compound, system, method, remark, result
gaseous Ni(CO)2(PH3), name: dicarbonyl(phosphine)nickel, ωB97M-V//ωB97X-D3(BJ), -, weight of Ni-centered 3d orbitals in the vertical-ionization hole orbital 87 %; weight of Ni-centered 4s orbitals in the vertical-ionization hole orbital 6 %; root-mean-square radius of the orbital emptied on vertical ionisation 1.0 Å
gaseous NiHF, name: fluorohydridonickel, ωB97M-V//ωB97X-D3(BJ), "not a one-electron transition, so may not be a spectrum's first strong band", weight of Ni-centered 3d orbitals in the vertical-ionization hole orbital 80 %; weight of F-centered 2p orbitals in the vertical-ionization hole orbital 19 %; root-mean-square radius of the orbital emptied on vertical ionisation 0.9 Å
gaseous Ni(NH3), name: amminenickel, ωB97M-V//ωB97X-D3(BJ), "a ground state's spin is unsure; spin-contaminated; not a one-electron transition, so may not be a spectrum's first strong band", weight of Ni-centered 3d orbitals in the vertical-ionization hole orbital 91 %; weight of Ni-centered 4s orbitals in the vertical-ionization hole orbital 6 %; root-mean-square radius of the orbital emptied on vertical ionisation 0.8 Å
gaseous NiF, name: nickel monofluoride, ωB97M-V//ωB97X-D3(BJ), -, weight of Ni-centered 3d orbitals in the vertical-ionization hole orbital 83 %; weight of F-centered 2p orbitals in the vertical-ionization hole orbital 15 %; root-mean-square radius of the orbital emptied on vertical ionisation 1.0 Å